compound & space group & case & functional & remark & result \\
\hline
ThNi2P2 & P4/nmm & - & GGA-PBEsol & - & density of states within about 0.2 eV of the Fermi level 0.452 states/eV per atom \\
MnP-type MoAs (100) & - & 12.1-Å-thick slab & r²SCAN & - & density of states within about 0.2 eV of the Fermi level 0.704 states/eV per atom \\
TaNbC2 (11-20) & P-6m2 & 5.5-Å-thick slab & DFT-LDA & doubtful & density of states within about 0.2 eV of the Fermi level 0.270 states/eV per atom \\
Ta2NbGe6 (001) & C222 & 20.3-Å-thick slab & optB88-vdW & - & density of states within about 0.2 eV of the Fermi level 0.566 states/eV per atom \\
Ti2Mo3 & - & (100)-oriented slab, t_film ≈ 13 Å, surface ∥ parent {211}_cubic, outermost Ti → Ta & RPBE & doubtful & density of states within about 0.2 eV of the Fermi level 0.840 states/eV per atom \\
Cd (101) & I4/mmm & 13.9-Å-thick slab & DFT-LDA & - & density of states within about 0.2 eV of the Fermi level 0.409 states/eV per atom \\
alpha-Fe (001) & - & 7.1-Å-thick slab & r²SCAN & - & density of states within about 0.2 eV of the Fermi level 0.710 states/eV per atom; spin polarisation near the Fermi level -54.23 %; largest spin moment on one atom 3.156 μB \\
Ni2Al5 & C2/m & - & DFT-LDA & - & density of states within about 0.2 eV of the Fermi level 0.358 states/eV per atom \\
Ga (001) & Cmce & 11.2-Å-thick slab & GGA-PBEsol & - & density of states within about 0.2 eV of the Fermi level 0.265 states/eV per atom \\
TiVO4 (100) & P-421m & 6.8-Å-thick slab & GGA-PBEsol & doubtful & density of states within about 0.2 eV of the Fermi level 0.300 states/eV per atom; spin polarisation near the Fermi level 72.12 %; largest spin moment on one atom 1.452 μB \\
Ti2CoNiSi2 (100) & Pmn21 & 7.3-Å-thick slab & GGA-PBE & - & density of states within about 0.2 eV of the Fermi level 1.081 states/eV per atom \\
Mo & Im-3m & (110) surface, 6.6 Å film & GGA-PBEsol & - & density of states within about 0.2 eV of the Fermi level 0.980 states/eV per atom \\
MoP (11-20) & P63/mmc & 4.8-Å-thick slab & GGA-PBEsol & - & density of states within about 0.2 eV of the Fermi level 0.658 states/eV per atom \\
Ta3Mo3N4 (110) & P4mm & 4.3-Å-thick slab & GGA-PBE & - & density of states within about 0.2 eV of the Fermi level 0.900 states/eV per atom \\
Ag3As & P63/mmc & (0001) surface, 4.8 Å film & GGA-PBE & - & density of states within about 0.2 eV of the Fermi level 0.335 states/eV per atom \\
NaTiAsCl & R3m & - & GGA-PBE & - & density of states within about 0.2 eV of the Fermi level 0.676 states/eV per atom; mean Fermi velocity 2.644 10⁵ m/s \\
L12 ScIn3 (111) & Pm-3m & 5.1-Å-thick slab & GGA-PBEsol & doubtful & density of states within about 0.2 eV of the Fermi level 0.988 states/eV per atom \\
WNi (110) & P4/mmm & 11.3-Å-thick slab & DFT-LDA & - & density of states within about 0.2 eV of the Fermi level 0.921 states/eV per atom \\
MgCuAl2 & - & (001) film, about 14 Å thick, with Ti for the outermost Al & DFT-LDA & - & density of states within about 0.2 eV of the Fermi level 0.635 states/eV per atom; spin polarisation near the Fermi level 46.57 %; largest spin moment on one atom 0.996 μB \\
AuTlSe2 (100) & I-4m2 & 9.2-Å-thick slab & r2SCAN+rVV10 & - & density of states within about 0.2 eV of the Fermi level 0.370 states/eV per atom \\
MoReS2Se2 & P21/m & sheet, 2 layers & PBE+D3(BJ) & - & density of states within about 0.2 eV of the Fermi level 0.442 states/eV per atom \\
InBi (100) & P4/nmm & 12.4-Å-thick slab & WC & doubtful & density of states within about 0.2 eV of the Fermi level 0.573 states/eV per atom \\
D019 WIr3 & P63/mmc & (0001) surface, 4.4 Å film & GGA-PBEsol & doubtful & density of states within about 0.2 eV of the Fermi level 1.174 states/eV per atom \\
PdSe2 (010) & Pa-3 & 12.5-Å-thick slab & GGA-PBE & - & density of states within about 0.2 eV of the Fermi level 0.471 states/eV per atom \\
W3Ge2Si4 (100) & C2/m & 11.9-Å-thick slab & RPBE & - & density of states within about 0.2 eV of the Fermi level 0.341 states/eV per atom \\
ZrTiTe4 & P2/m & atomically thin sheet, 2-layer & PBE+D3(BJ) & doubtful & density of states within about 0.2 eV of the Fermi level 0.343 states/eV per atom \\
α-Ti (0001) & P63/mmc & 18.6-Å-thick slab & RPBE & - & density of states within about 0.2 eV of the Fermi level 1.405 states/eV per atom \\
Ni2GeSi (010) & Pmn21 & 5.3-Å-thick slab & GGA-PBE & doubtful & density of states within about 0.2 eV of the Fermi level 0.682 states/eV per atom \\
MoRu & P-6m2 & - & GGA-PBE & - & density of states within about 0.2 eV of the Fermi level 0.931 states/eV per atom; mean Fermi velocity 4.918 10⁵ m/s \\
FeB-type TiSi (100) & - & 16.3-Å-thick slab & GGA-PBEsol & - & density of states within about 0.2 eV of the Fermi level 0.520 states/eV per atom \\
Sc2Al (11-20) & P63/mmc & 4.9-Å-thick slab & DFT-LDA & - & density of states within about 0.2 eV of the Fermi level 1.917 states/eV per atom \\
AgAuSSe & R3m & - & rSCAN & - & density of states within about 0.2 eV of the Fermi level 0.758 states/eV per atom; mean Fermi velocity 5.008 10⁵ m/s \\